Computed values

We ran r²SCAN on Cs2HgGeCl6 (Fm-3m) and found that its volume is 29.7 Å³ per atom.
We ran BEEF-vdW on 2H-NbS₂ (ε_biax = -1.2% in the (0001) plane) and found that its volume is 20.4 Å³ per atom.